{"formula": "Si-Si bond cleavage in SiH(OSiH3)2-SiH3 (a cluster model of the native oxide on silicon) by OH⁻ in aqueous solution", "case": "3 additional explicit water molecules, 1 M etchant, associative mechanism", "xc": "ωB97M-V/SMD//B3LYP-D4", "remark": "this method missed its lab check", "E_elec(PC) rel. to isolated reactants [kJ/mol]": -196.6}